Calculations on Ti2CoPt in P4/mmm with DFT-r2SCAN yield a d ln M/d ln V of 2.91 and a modulus of hydrostatic compression of 171 GPa.